First-principles data

compound  symmetry  theory  remark  mixing energy relative to KTlAu2I4 and KInAu2I4 in the I222 structure [meV/atom]
K2TlInAu4I8  P222  DFT-PBEsol  doubtful: the cell and its end members may not have kept one structure  0.085